Simulation summary

La3Mn2Sb3O14 [R-3m], Cu substituting for Mn (8-fold site), 1 in 4 by r²SCAN (remark: doubtful: the moment doesn't fit the electron count, so bands are partly filled on this k-mesh) → calculated maximum gap around the Fermi energy 1.047 eV, calculated highest occupied to lowest unoccupied eigenvalue gap 0.000 eV
SnGeBi2Te5 [R3m] by HISS → calculated maximum gap around the Fermi energy 0.501 eV, calculated highest occupied to lowest unoccupied eigenvalue gap 0.501 eV
R-phase BiFeO3 by r²SCAN+rVV10 → calculated maximum gap around the Fermi energy 1.902 eV, calculated highest occupied to lowest unoccupied eigenvalue gap 1.902 eV
Te4O9 [R-3], substitutional Li on the Te site (6-fold site), 1 in 8 by HSE → calculated maximum gap around the Fermi energy 2.560 eV, calculated highest occupied to lowest unoccupied eigenvalue gap 0.260 eV, net magnetic moment of the simulation cell (spin only) 0.999 Bohr magnetons, largest on-site spin moment 0.071 Bohr magnetons
In3Ga3P4As2 [Pmm2] by GGA-PBEsol → calculated maximum gap around the Fermi energy 0.451 eV, calculated highest occupied to lowest unoccupied eigenvalue gap 0.451 eV
ZnIn3AsSe4 [P1] by GGA-PBEsol → calculated maximum gap around the Fermi energy 0.738 eV, calculated highest occupied to lowest unoccupied eigenvalue gap 0.738 eV
Li3BiO4 [P2/c] by HSE06@PBE (remark: doubtful) → calculated maximum gap around the Fermi energy 3.129 eV
BSF [P21/m], substitutional Se on the S site, 1 in 16 by N12 → calculated maximum gap around the Fermi energy 3.033 eV, calculated highest occupied to lowest unoccupied eigenvalue gap 3.033 eV
Ag2Ga2STe3 [C2], substitutional Sb on the Te site (site 1 of 2), 1 in 12 by HISS (remark: doubtful) → calculated maximum gap around the Fermi energy 0.794 eV
monoclinic Y2O3 [C2/m], Sr substituting for Y (site 2 of 3), 1 in 12 by HSE → calculated maximum gap around the Fermi energy 3.734 eV, calculated highest occupied to lowest unoccupied eigenvalue gap 1.758 eV, net magnetic moment of the simulation cell (spin only) 1 Bohr magnetons, largest on-site spin moment 0.542 Bohr magnetons [experimental value: undoped Y2O3 (cubic, Ia-3): band gap = 5.6 eV]
W2SSeTe2 [P3m1] by MS2 → calculated maximum gap around the Fermi energy 0.344 eV, calculated highest occupied to lowest unoccupied eigenvalue gap 0.344 eV
monoclinic In2Ge2O7, substitutional Au on the In site, 1 in 6 by CAM-B3LYP → calculated maximum gap around the Fermi energy 5.078 eV, calculated highest occupied to lowest unoccupied eigenvalue gap 5.078 eV [experimental value: undoped In2Ge2O7 (C2/m): band gap = 4.43 eV]
karrooite (MgTi2O5) [Cmcm], substitutional Cu on the Ti site, 25% Cu by r²SCAN → calculated maximum gap around the Fermi energy 1.683 eV, calculated highest occupied to lowest unoccupied eigenvalue gap 0.000 eV [experimental value: undoped MgTi2O5 (Cmcm): band gap = 3.6 eV (298 K)]
Ca2TeF2 [I4/mmm] by GGA-PBEsol → calculated maximum gap around the Fermi energy 1.563 eV, calculated highest occupied to lowest unoccupied eigenvalue gap 1.563 eV
GeSH2 [Cm], neutral S antisite on the Ge site, 36-atom cell by r²SCAN → calculated maximum gap around the Fermi energy 0.791 eV, calculated highest occupied to lowest unoccupied eigenvalue gap 0.600 eV
MgMnC2O6 [R-3], substitutional Fe on the Mn site, 1 in 4 by GGA-PBEsol → calculated maximum gap around the Fermi energy 1.064 eV, calculated highest occupied to lowest unoccupied eigenvalue gap 0.000 eV
Pb5SSe2Te2 [C2/m], neutral interstitial Cu atom, 30-atom cell by HSE → calculated maximum gap around the Fermi energy 0.911 eV, calculated highest occupied to lowest unoccupied eigenvalue gap 0.000 eV
Sn2GeSi3N8 [C2/m] by N12 → calculated maximum gap around the Fermi energy 1.207 eV, calculated highest occupied to lowest unoccupied eigenvalue gap 1.207 eV
ordered Sn0.0625Ge0.75Si0.1875 [Pm] by HSE → calculated maximum gap around the Fermi energy 0.651 eV, calculated highest occupied to lowest unoccupied eigenvalue gap 0.651 eV
Ag2Ga2Se3Te [C2], substitutional P on the Se site (site 1 of 2), 1 in 12 by HSE (remark: doubtful: a missing or small moment may come from starting with too little spin, or none) → calculated maximum gap around the Fermi energy 1.179 eV, calculated highest occupied to lowest unoccupied eigenvalue gap 0.000 eV
LaBiAl2O6 [R3], neutral Bi antisite on the Al site (site 2 of 2), 40-atom cell by PBE0-1/3 → calculated maximum gap around the Fermi energy 4.031 eV, calculated highest occupied to lowest unoccupied eigenvalue gap 4.031 eV
Mg5ZnN4 [Pmmn] by mBEEF → calculated maximum gap around the Fermi energy 1.454 eV, calculated highest occupied to lowest unoccupied eigenvalue gap 1.454 eV
Pt3Pd3S11Cl [Cm], close pair by PBE0 → calculated maximum gap around the Fermi energy 0.900 eV, calculated highest occupied to lowest unoccupied eigenvalue gap 0.616 eV
CaMg5Se6 [C2/m], neutral Mg vacancy (site 3 of 3), 36-atom cell by BEEF-vdW (remark: doubtful: the moment doesn't fit the electron count, so bands are partly filled on this k-mesh) → calculated maximum gap around the Fermi energy 2.390 eV, calculated highest occupied to lowest unoccupied eigenvalue gap 0.000 eV
InAl5As6 [P-4m2], S substituting for As (site 2 of 3), 1 in 12 by revTPSS → calculated maximum gap around the Fermi energy 1.032 eV, calculated highest occupied to lowest unoccupied eigenvalue gap 0.000 eV
CaSnO3 [Pnma], substitutional Na on the Ca site, 1 in 8 by r²SCAN+D3(BJ)-ATM → calculated maximum gap around the Fermi energy 3.188 eV, calculated highest occupied to lowest unoccupied eigenvalue gap 0.000 eV [experimental value: undoped CaSnO3 (perovskite, Pnma): optical gap = 4.44 eV]
Na2MnSnSe4 [I-4], Cr substituting for Mn, 1 in 4 by DD-RSH-CAM → calculated maximum gap around the Fermi energy 2.699 eV, calculated highest occupied to lowest unoccupied eigenvalue gap 2.699 eV, net magnetic moment of the simulation cell (spin only) 1 Bohr magnetons, largest on-site spin moment 4.630 Bohr magnetons
Cd6S5Se [Cm], neutral S self-interstitial, 24-atom cell by HSE06@PBE → calculated maximum gap around the Fermi energy 1.653 eV, calculated highest occupied to lowest unoccupied eigenvalue gap 1.653 eV
KInBr3 [P-3], Ca substituting for K (9-fold site), 1 in 8 by HSE → calculated maximum gap around the Fermi energy 2.042 eV, calculated highest occupied to lowest unoccupied eigenvalue gap 0.651 eV, net magnetic moment of the simulation cell (spin only) 1 Bohr magnetons, largest on-site spin moment 0.224 Bohr magnetons
HfSn3O8 [Cm], substitutional In on the Sn site (site 1 of 3), 1 in 9 by HSE → calculated maximum gap around the Fermi energy 2.192 eV, calculated highest occupied to lowest unoccupied eigenvalue gap 1.792 eV, net magnetic moment of the simulation cell (spin only) 1 Bohr magnetons, largest on-site spin moment 0.760 Bohr magnetons
Ca2CdI6 [P-31m] by M08-SO → calculated maximum gap around the Fermi energy 5.469 eV, calculated highest occupied to lowest unoccupied eigenvalue gap 5.469 eV
double perovskite Ba2HoNbO6 by HSE → calculated maximum gap around the Fermi energy 4.529 eV, calculated highest occupied to lowest unoccupied eigenvalue gap 4.529 eV, largest on-site spin moment 3.935 Bohr magnetons